First-principles data

According to HSE, an added Cl atom (bonded to 1 Si at 2.06 Å; 0.5 Å into the amorphous SiO2 from the interface) at a Si dangling bond (backed by three Si) with added Cl (charge 0; 0.4 Å into the Si from the interface) in a stack of nitrided SiO2 on Si(001) (remark: one small model of the interface) has a ground-state intrinsic atomic orbital charge q_IAO of Cl of -0.27 e.